Calculations on the (0001) surface plane of TlZr₂B₃ in P-6m2 with DFT (r2SCAN) yield a γ_surf of 0.42 J/m². With r2SCAN+rVV10, we obtain for the (100) surface of Mg5Bi2Te2 in P-4m2 a γ_surf of 0.49 J/m². With DFT (r2SCAN), we obtain for the (10-17) surface plane of Zr₂CoN₂Se₂ in R-3m a γ_surf of 0.87 J/m². Calculations on the (021) surface of BaP10 in Cmc21 with DFT (r2SCAN) (remark: may be polar) yield a γ_surf of 0.42 J/m². Calculations on the (10-10) surface plane of Fe₆MgGe₆ in P6/mmm with DFT (r2SCAN) yield a γ_surf of 1.29 J/m². With r2SCAN+rVV10, we obtain for the (100) surface plane of Cs₃BAs₂ in C2/c a γ_surf of 0.33 J/m². With DFT (r2SCAN), we obtain for the (11-22) surface of Ta12C7 in P31m a γ_surf of 2.84 J/m². Calculations on the (111) surface plane of Ga₁₆AuCo₁₅ in Fm-3m with DFT (r2SCAN) yield a γ_surf of 1.57 J/m². With DFT (r2SCAN), we obtain for the (0001) surface plane of alpha-Ga₂O₃ a γ_surf of 1.23 J/m². With r2SCAN+U, we obtain for the (0001) surface of Nd14O20Se in P-3 a γ_surf of 0.93 J/m². With r2SCAN+rVV10, we obtain for the (100) surface plane of Sr₄SiP₄ in P-43n (remark: may be polar) a γ_surf of 0.76 J/m². With r2SCAN+D4, we obtain for the (001) surface of As3Se4 in C2/m a γ_surf of 0.13 J/m². Calculations on the (0001) surface of CdSb2O6 in P312 with DFT (r2SCAN) (remark: may be polar) yield a γ_surf of 1.25 J/m². Calculations on the (111) surface plane of V₂BeO₄ in P2₁/c (another cut) with r2SCAN+U yield a γ_surf of 1.63 J/m². With DFT (r2SCAN), we obtain for the (11-20) surface plane of Ba₃InB₃O₉ in R-3 a γ_surf of 0.82 J/m². With DFT (r2SCAN), we obtain for the (20-1) surface of Y4AlO6(AsO4) in Cc a γ_surf of 1.14 J/m². Calculations on the (210) surface plane of ferroelectric orthorhombic HfO₂ with DFT (r2SCAN) yield a γ_surf of 1.57 J/m². Calculations on the (110) surface plane of Ta₄Mg₃O₁₂F₂ in C2/c with DFT (r2SCAN) yield a γ_surf of 1.20 J/m². Calculations on the (001) surface plane of GaInAs₂ in I-42d with DFT (r2SCAN) yield a γ_surf of 0.83 J/m². Calculations on the (210) surface plane of Zn₃HgSi₄As₈ in P222₁ with DFT (r2SCAN) yield a γ_surf of 0.79 J/m². With r2SCAN+rVV10, we obtain for the (010) surface plane of NiCaSr in Cmcm (no spin) a γ_surf of 0.45 J/m². With DFT (r2SCAN), we obtain for the (131) surface plane of Zr₂LiN₃ in C2/c a γ_surf of 1.25 J/m². With DFT (r2SCAN), we obtain for the (001) surface plane of BeW₃B₃ in Cmcm a γ_surf of 2.87 J/m². Calculations on the (10-1) surface plane of NbMgLi₃O₅ in P-1 with DFT (r2SCAN) yield a γ_surf of 1.07 J/m². With DFT (r2SCAN), we obtain for the (001) surface plane of W₂Y₂LaN₇ in Cmc2₁ a γ_surf of 1.35 J/m². With r2SCAN+rVV10, we obtain for the (210) surface plane of Cs₃SbSe₃ in P2₁3 a γ_surf of 0.28 J/m². With r2SCAN+rVV10, we obtain for the (0001) surface plane of Ca₂Li₁₀Te₃Se₄ in P-3m1 a γ_surf of 0.40 J/m². With DFT (r2SCAN), we obtain for the (101) surface plane of Os₄Y₅Ge₁₀ in P4/mbm a γ_surf of 1.47 J/m². Calculations on the (01-12) surface plane of Sn₃ScAg₄Te₈ in R-3m with DFT (r2SCAN) yield a γ_surf of 0.35 J/m². Calculations on the (11-24) surface plane of BeKAs in P6₃/mmc with r2SCAN+rVV10 yield a γ_surf of 0.65 J/m². Calculations on the (12-32) surface plane of Al₇CoO₁₂ in R-3 (no spin) with DFT (r2SCAN) yield a γ_surf of 2.13 J/m². With DFT (r2SCAN), we obtain for the (210) surface plane of RhZrGe in Pnma a γ_surf of 1.79 J/m².